alpha-aluminum(III) oxide, Co(Al) center, neutral by DFT-HSE06 -> Co–O distance to the 3 nearest O neighbors 1.91 Å, harmonic cobalt–oxygen stretch constant for the 3 closest oxygen atoms 7.7 eV/Å², d(Co–O) for the 4th–6th nearest O atoms 1.92 Å, k_stretch(Co–O) for the 4th–6th nearest O 7.0 eV/Å²
bixbyite diindium trioxide (Ia-3, no. 206), Co(In) center, S6-symmetric In site, neutral by DFT-r2SCAN -> Co–O distance to the 6 nearest O neighbors 1.99 Å, harmonic cobalt–oxygen stretch constant for the 6 closest oxygen atoms 2.8 eV/Å²